First-principles data

Within DFT (r2SCAN), a substitutional aluminum impurity at the carbon site (Al_C) in 4H-silicon carbide (on the quasi-cubic site of C, net spin 0 μB at charge +5 and 1 μB at charge +4) (remark: it has rearranged away from the named sites; an unsure charge correction; one charge would lose its carrier to a band) is found to have a mass-weighted displacement ΔQ between the charge states (+5/+4) of 1.05 amu^½ Å and a largest displacement of an atom between the charge states (+5/+4) of 0.11 Å.
interstitial O near the interface of HfO2 on Si(001) (0.9 Å into the Si from interface 2, the lower (001) face of Si against HfO2, bonded to 2 Si at charge 0, bonded to 2 Si at charge -2) was studied in hybrid DFT (HSE06) (remark: one site in one model; one charge is only metastable; the defect moves or rebonds away from this site; this method missed its lab check; includes rebonding), where its mass-weighted displacement ΔQ between the charge states (0/-2) equals 7.4 amu^½ Å.
Within DD-r²SCAN, a complex of a substitutional fluorine impurity at the oxygen site and a substitutional barium impurity at the hafnium site (F_O–Ba_Hf) in m-hafnium oxide (on the O site with 3 Hf neighbours at a mean 2.08 Å, net spin 1 μB at charge 0 and 0 μB at charge -1) (remark: one charge is never the lowest (negative U)) is found to have a mass-weighted displacement ΔQ between the charge states (0/-1) of 5.13 amu^½ Å and a largest displacement of an atom between the charge states (0/-1) of 0.32 Å.
Within HISS, a complex of a gallium-site vacancy and a substitutional oxygen impurity at the arsenic site (V_Ga–O_As) in gallium arsenide (net spin 1 μB at charge -1 and 0 μB at charge -2) is found to have a mass-weighted displacement ΔQ between the charge states (-1/-2) of 3.99 amu^½ Å and a largest displacement of an atom between the charge states (-1/-2) of 0.32 Å.
An aluminum-on-arsenic antisite (Al_As) in aluminum arsenide (net spin 3 μB at charge +1 and 2 μB at charge 0) was studied in hybrid DFT (HSE06), where its mass-weighted displacement ΔQ between the charge states (+1/0) equals 2.13 amu^½ Å and its largest displacement of an atom between the charge states (+1/0) equals 0.15 Å.
interstitial H near the interfaces of the HfO₂/SiO₂ stack on Si(110) (1.8 Å into the amorphous SiO2 from interface 1, the upper (110) face of Si against SiO2, bonded to 1 O at charge +1, bonded to 1 Hf + 1 Si at charge -1) was studied in hybrid DFT (HSE06) (remark: one site in one model; its depth differs with its charge; this method missed its lab check; includes rebonding), where its mass-weighted displacement ΔQ between the charge states (+1/-1) equals 7.9 amu^½ Å.
A substitutional magnesium impurity at the aluminum site (Mg_Al) in aluminum nitride (net spin 1 μB at charge 0 and 0 μB at charge -1) was studied in HISS, where its mass-weighted displacement ΔQ between the charge states (0/-1) equals 1.34 amu^½ Å and its largest displacement of an atom between the charge states (0/-1) equals 0.17 Å.
Within DD-r²SCAN, a substitutional silver impurity at the zirconium site (Ag_Zr) in m-zirconia (net spin 0 μB at charge +1 and 1 μB at charge 0) (remark: the same atoms are lower as another defect; the spin is unsure; one charge is never the lowest (negative U)) is found to have a mass-weighted displacement ΔQ between the charge states (+1/0) of 4.09 amu^½ Å and a largest displacement of an atom between the charge states (+1/0) of 0.70 Å.
P on O's site in beta-Ga2O3 (C2/m) (on the O site with 3 Ga neighbours at a mean 1.91 Å, net spin 1 μB at charge +2 and 0 μB at charge +1, in a metastable form at charge +1) was studied in DD-r²SCAN (remark: one charge is never the lowest (negative U)), where its mass-weighted displacement ΔQ between the charge states (+2/+1) equals 3.16 amu^½ Å and its largest displacement of an atom between the charge states (+2/+1) equals 0.20 Å.
Within hybrid DFT (HSE06), a missing Si atom near the Al₂O₃/4H-SiC(0001) interface (4.0 Å into the 4H-SiC from interface 2, the C face, (000-1), of 4H-SiC against Al2O3, at a site bonded to 4 C) (remark: one site in one model; the defect moves or rebonds away from this site; includes a wider rearrangement of the stack; involves a charge that breaks a bond of the interface's own; not converged with the cell's size; this method missed its lab check; includes rebonding) is found to have a mass-weighted displacement ΔQ between the charge states (+2/-2) of 19.7 amu^½ Å.
Within DD-r²SCAN, a complex of a substitutional phosphorus impurity at the nitrogen site and a substitutional calcium impurity at the gallium site (P_N–Ca_Ga) in gallium nitride (net spin 1 μB at charge +2 and 0 μB at charge +1, in a metastable form at charge +2) (remark: it has rearranged away from the named sites; one charge is never the lowest (negative U)) is found to have a mass-weighted displacement ΔQ between the charge states (+2/+1) of 2.19 amu^½ Å and a largest displacement of an atom between the charge states (+2/+1) of 0.18 Å.
Within hybrid DFT (HSE06), an O vacancy near the interface of orthorhombic HfO₂(100) on amorphous Al₂O₃ (5.9 Å into the orthorhombic HfO2 from interface 1, at a site bonded to 3 Hf) (remark: one site in one model; the defect moves or rebonds away from this site; this method missed its lab check; includes rebonding) is found to have a mass-weighted displacement ΔQ between the charge states (+2/0) of 16.0 amu^½ Å.
Within DD-r²SCAN, a complex of hydrogen in an interstitial position and a carbon vacancy (Hᵢ–V_C) in diamond (carbon) (net spin 2 μB at charge -1 and 1 μB at charge -2) is found to have a mass-weighted displacement ΔQ between the charge states (-1/-2) of 0.38 amu^½ Å and a largest displacement of an atom between the charge states (-1/-2) of 0.07 Å.
Within DD-r²SCAN, a substitutional calcium impurity at the tin site (Ca_Sn) in cassiterite (tin dioxide) (net spin 2 μB at charge +2 and 3 μB at charge +1, in a metastable form at charge +2) (remark: may be a broken-symmetry spin state; the spin is unsure) is found to have a mass-weighted displacement ΔQ between the charge states (+2/+1) of 3.15 amu^½ Å and a largest displacement of an atom between the charge states (+2/+1) of 0.16 Å.
Within DD-r²SCAN, a complex of an indium-site vacancy and a substitutional nitrogen impurity at the oxygen site (V_In–N_O) in bixbyite indium oxide (Ia3̄, No. 206) (on the In site with 6 O neighbours at a mean 2.19 Å, net spin 1 μB at charge +3 and 0 μB at charge +2) (remark: it has rearranged away from the named sites; one charge is never the lowest (negative U); the same atoms are lower as another defect) is found to have a mass-weighted displacement ΔQ between the charge states (+3/+2) of 3.04 amu^½ Å and a largest displacement of an atom between the charge states (+3/+2) of 0.17 Å.
V_O near an interface of ZrO₂/SiO₂/Si(001) (0.8 Å into the amorphous SiO2 from interface 3, the second interface of SiO2 with ZrO2, at a site bonded to 1 Si + 2 Zr) was studied in hybrid DFT (HSE06) (remark: one site in one model; a nearby site is lower; a lower state of another sort isn't counted; not converged with the cell's size; this method missed its lab check; includes rebonding), where its mass-weighted displacement ΔQ between the charge states (+2/0) equals 10.7 amu^½ Å.
a regular Si-Si bond near the interface of SiO2 on Si0.75Ge0.25(001) strained to Si (1.5 Å into the Si0.75Ge0.25 from interface 1, at a site bonded to 1 O + 3 Si) was studied in hybrid DFT (HSE06) (remark: one site in one model; one charge is only metastable; this method missed its lab check; includes rebonding), where its mass-weighted displacement ΔQ between the charge states (+2/0) equals 9.0 amu^½ Å.
Within DFT (r2SCAN), Ni on La's site in hexagonal La2O3 (P-3m1) (net spin 5 μB at charge +2 and 4 μB at charge +1) (remark: the same atoms are lower as another defect; the spin is unsure) is found to have a mass-weighted displacement ΔQ between the charge states (+2/+1) of 1.97 amu^½ Å and a largest displacement of an atom between the charge states (+2/+1) of 0.19 Å.
A zinc-site vacancy (V_Zn) in sphalerite (zinc sulfide) (net spin 1 μB at charge +1 and 0 μB at charge 0) was studied in DFT (r2SCAN) (remark: the spin is unsure; one charge would lose its carrier to a band), where its mass-weighted displacement ΔQ between the charge states (+1/0) equals 1.46 amu^½ Å and its largest displacement of an atom between the charge states (+1/0) equals 0.09 Å.
V_O near the amorphous-Al₂O₃/SnO(001) interface (3.8 Å into the amorphous Al2O3 from interface 2, at a site bonded to 3 Al) was studied in HSE06+D3(BJ) (remark: one site in one model; one charge is only metastable; a nearby site is lower; a lower state of another sort isn't counted; not converged with the cell's size; a lower structure may be missing; this method missed its lab check; includes rebonding), where its mass-weighted displacement ΔQ between the charge states (+2/+1) equals 19.4 amu^½ Å.
Within hybrid DFT (HSE06), Mn on Mg's site in MgO (Fm-3m) (net spin 3 μB at charge +2 and 4 μB at charge +1) is found to have a mass-weighted displacement ΔQ between the charge states (+2/+1) of 1.64 amu^½ Å and a largest displacement of an atom between the charge states (+2/+1) of 0.24 Å.
A substitutional molybdenum impurity at the titanium site (Mo_Ti) in antiferrodistortive strontium titanate (net spin 0 μB at charge +2 and 1 μB at charge +1) was studied in HISS (remark: depends on the cell's size; may include a distortion of the host itself), where its mass-weighted displacement ΔQ between the charge states (+2/+1) equals 1.63 amu^½ Å and its largest displacement of an atom between the charge states (+2/+1) equals 0.09 Å.
A complex of an oxygen-site vacancy and a substitutional germanium impurity at the aluminum site (V_O–Ge_Al) in α-alumina (R3̄c, No. 167) (net spin 1 μB at charge -2 and 0 μB at charge -3) was studied in DD-r²SCAN (remark: the same atoms are lower as another defect; a lower electronic state was found), where its mass-weighted displacement ΔQ between the charge states (-2/-3) equals 2.62 amu^½ Å and its largest displacement of an atom between the charge states (-2/-3) equals 0.22 Å.
Within HISS, a nitrogen-site vacancy (V_N) in h-boron nitride (net spin 1 μB at charge 0 and 0 μB at charge -1) is found to have a mass-weighted displacement ΔQ between the charge states (0/-1) of 2.12 amu^½ Å and a largest displacement of an atom between the charge states (0/-1) of 0.27 Å.